Computed values

Within r2SCAN+SOC, In at the Si position in Co2AlSi2 (P-3m1) (on 1 of 18 sublattice sites) is found to have a density of states within about 0.4 eV of the Fermi level of 0.367 states/eV per atom.
Within r2SCAN+rVV10, Sb at the Ge position in Heusler FeCo2Ge (on 1 of 8 sublattice sites) is found to have a density of states within about 0.4 eV of the Fermi level of 0.330 states/eV per atom, a net spin moment of the cell of 48.98 μB and a largest spin moment on one atom of 3.174 μB.
Sr3Zn3Al (P-1) was studied in HISS, where its density of states within about 0.4 eV of the Fermi level equals 0.547 states/eV per atom.
Within r2SCAN+rVV10, GeZrSSe3 (P1) is found to have a density of states within about 0.4 eV of the Fermi level of 0.150 states/eV per atom.